Simulation summary

We ran DFT (PBEsol) on Si_{Ge} in Ca3PdAl3Ge2 (space group #157) (1/6 substitution) and found that its substitution energy is 0.32 eV.

When As substituting for Te (site 2 of 3) in HfPt3Se5Te3 (space group P3m1) (1 in 9) is calculated with r²SCAN+rVV10, the substitution energy is 0.57 eV.

We ran r2SCAN meta-GGA on Ta substituting for Zr in Zr2FePd9 (space group P4/mmm) (1 in 4) and found that its substitution energy is 1.42 eV.

When In_{Sn} (site 2 of 2) in Sn4GeSe10 (space group #164) (1/12 substitution) is calculated with rVV10 (remark: doubtful: it relaxed to a cell whose proportions differ from the given one's by over 8%), the substitution energy is 0.23 eV.

We ran r²SCAN+rVV10 on Li substituting for Zn in Ag5ZnSb (space group P4/mmm) (1 in 4) and found that its substitution energy is -0.30 eV.

When Ge substituting for Ga in Sr3Ga2P4 (space group C2/c) (1 in 8) is calculated with HSE06 hybrid DFT (remark: doubtful: it includes the strain energy of another functional's geometry), the substitution energy is 1.66 eV.

We ran DFT-LDA on Pb_{Ca} in SrCaAuN (space group #11) (1/8 substitution) (remark: doubtful: it includes the strain energy of another functional's geometry) and found that its substitution energy is 1.74 eV.

We ran MACE-MPA-0 (machine-learned potential) on Si substituting for Ga in Rh7Ga (space group Fm-3m) (1 in 4) and found that its substitution energy is -0.21 eV.

We ran PET-OMat-S (machine-learned potential) on H_{C} (next to 5 Ti and 1 Zr) in TiZrCN (space group #99) (1/8 substitution) and found that its substitution energy is 0.49 eV.

When W_{Ni} in FePt2Ni (space group #123) (1/8 substitution) is calculated with PET-OMat-S (machine-learned potential), the substitution energy is 0.12 eV.

We ran DFT (PBEsol) on Ni substituting for Cu in θ-CuGa2 (space group P4/mmm) (1 in 8) (remark: doubtful) and found that its substitution energy is -0.76 eV.

When I substituting for Se (site 4 of 7) in Hf4Se7Te (space group P3m1) (1 in 21) is calculated with r²SCAN+D3(BJ), the substitution energy is 0.60 eV.